Computed values

amorphous InGaZnO4 of low density (5.24 g/cm³), 96 O atoms, defect-free, quenched sample 3; r²SCAN (remark: not checked against measurements; a learned potential made the glass); mean initial-state ΔE_B(O 1s) for the 4 sites with O–In coordination number 3 (zero at the mean of all O sites) -0.18 eV; O 1s XPS binding energy shift from the all-O average (initial-state approximation, mean of the 6 sites bonded to 3 In and 1 Zn) -0.14 eV; O 1s XPS binding energy shift from the all-O average (initial-state approximation, mean of the 12 sites bonded to 1 In and 2 Ga) 0.05 eV; average initial-state O 1s XPS chemical shift from the overall mean binding energy for the 5 atoms coordinated to 1 In, 2 Ga and 1 Zn 0.19 eV; average initial-state O 1s XPS chemical shift from the overall mean binding energy for the 9 atoms coordinated to 1 In, 1 Ga and 1 Zn -0.15 eV; O 1s XPS binding energy shift from the all-O average (initial-state approximation, mean of the 5 sites bonded to 1 In and 2 Zn) -0.45 eV
a-InGaZnO (In:Ga:Zn = 2:1:1), Ga atom (bonded to 4 O; to 5 O without the defect; 3.41 Å from the defect) at interstitial H (charge +1; as a hydroxyl; nearest metals In at 2.7 Å, In at 2.7 Å, In at 2.8 Å, In at 3.2 Å and Ga at 3.4 Å); r²SCAN (remark: such values missed their lab check; a learned potential made the glass); NQCC C_Q for Ga-71 11.6 MHz; asymmetry parameter η of the electric field gradient tensor 0.65
hydroxylated m-ZrO2(-111) with 4.5 × 10¹⁴ bridging OH/cm², reaction MoCl5 → MoCl4* + Cl* at a full inhibitor layer of butylphosphonic acid (bound by BuPO3H2 + OH* → PC4H10O3* + H2O; 4.5 per nm²), less one molecule per cell,, 10 Pa gas pressure, 1.33 nm² cell; transition-state theory on r2SCAN+rVV10 (remark: not checked against measurements; a product has no bond to the surface, and might desorb; a surface atom is drawn up, over an unknown barrier; an unconfirmed saddle; the reference layer relaxed to a lower form; with estimated vibrations); log10 of the net turnover frequency in s⁻¹ at 250 °C, neglecting competing reactions -9.6; log10 of the net turnover frequency in s⁻¹ at 400 °C, neglecting competing reactions -7.6; log10 of the net turnover frequency in s⁻¹ at 550 °C, neglecting competing reactions -6.2
a vacancy of Ni in amorphous Ni50Zr50, mean over sites; RPBE on r2SCAN geometries (remark: not checked against measurements; a learned potential made the glass; only 2 sites gave a value; sites were chosen for an easy hop of the host's atom); E_vac^f (reference: elemental bulk Ni) 1.46 eV
reaction SiCl2OCH(CH2N(CH3)2)(CH3)* → SiClOCH(CH2N(CH3)2)(CH3)* + Cl* on Ni/Si-terminated NiSi(010) (axes b < a < c); harmonic transition-state theory on rev-vdW-DF2 (remark: this method missed its lab check on barriers; the surface itself rearranges); log10 of the forward rate constant in s⁻¹ at 200 °C 6.8; log10 of the forward rate constant in s⁻¹ at 300 °C 7.9; log10 of the forward rate constant in s⁻¹ at 400 °C 8.7; lg(k_rev/s⁻¹) at 300 °C, site-normalised, unit coverages 6.1
zinc blende GaN co-doped with 8.33% Mg and 4.17% Nb on the cation sites, zero stress, one Ga42Mg4Nb2N48 special quasirandom structure (SQS); r2SCAN+rVV10; CN_eff(N) 3.9; average length of bonds to N 1.953 angstrom
m-HfO2, Zr interstitial (Zr_i), most stable configuration on the diffusion path; HSE06 (remark: a rival form or path lies close; not checked against measurements); relaxation volume (charge state +2, electron reservoir at the VBM) 11.5 Å^3; trace of the relaxation volume tensor for q = +2, E_F at the CBM 11.7 Å^3
monoclinic (P21/c) HfO2 with Sr on 3.12% of the cation sites and compensating vacancies on 1.56% of the O sites, clamped to the polar phase's (001) plane at -3% biaxial strain, in its own lowest orientation, one quasi-random Hf31SrO63 cell; r2SCAN+rVV10; mean Born charge of strontium 2.71 e; mean Born charge of hafnium 5.13 e; mean Born charge of oxygen -2.57 e
Sc(cyclo[C(CH2)CHCHCHCH]) adsorbed on Sc/Si-terminated ScSi(010) (axes c < a < b); RPBE//rev-vdW-DF2 (remark: the same calculation in rev-vdW-DF2 missed its lab check; the program warned about an electronic state); formation energy, ΔE_form, using solid Sc, CH4 gas and H2 gas as references 6.62 eV
Y-doped polar orthorhombic ZrO2 (Pca2₁) with Y on 6.25% of cation sites and charge-compensating vacancies on 1.56% of O sites, (111)-oriented film at -3% epitaxial strain, biaxial, one Zr30Y2O63 special quasirandom structure, uniform switching through the t-phase; r2SCAN+rVV10 (remark: not checked against measurements; the path passes a structure below both polar states); energy barrier for polarization reversal 19.0 meV per formula unit
free-standing α-Al2O3(01-12) thin film (corundum, R-3c, 8 cation layers), planes indexed using lattice constants 4.8, 4.8, 13.0 Å, surface oxygen replaced by NH, 1 on each face of the 24 Å² cell; PBEsol on r2SCAN+rVV10 geometries (remark: not checked against measurements; sensitive to the arrangement of H); magnitude of the vacuum-level offset between the two faces 0.00 eV
4H-SiC (space group P63mc), B on C's site next to interstitial C, 4H polytype, charge 0, spin 1/2, on the quasi-cubic site of C, about Cs symmetry, nucleus: B with 1 C at 1.39 Å and 2 Si at 1.87 to 1.90 Å, part of the defect, 1.39 Å from the atom with the most spin; HSE06 (remark: this charge is never the stable one); boron-11 quadrupole coupling constant (QCC) 5.45 MHz; η_Q 0.32; site spin magnetisation (Voronoi-cell integration) 0.073 electrons; s-projected spin magnetization within the atom's PAW sphere -0.002 electrons; PAW-sphere p spin population of the atom 0.038 electrons